Computed values

CoPdGe4 (R-3m) (-2% biaxial strain in the (0001) plane) was studied in r2SCAN+rVV10, where its mean density of states in a window of roughly ±0.2 eV centred on EF equals 0.304 states/eV per atom and its average in-plane stress (tensile positive) equals -0.478 GPa.